Hartree-Fock gives a lutetium dopant on a niobium site (LuNb) in ferroelectric LiNbO3 [R3c] (1 in 8) a net spin moment of the cell of 2 μB and a largest spin moment on one atom of 0.885 μB.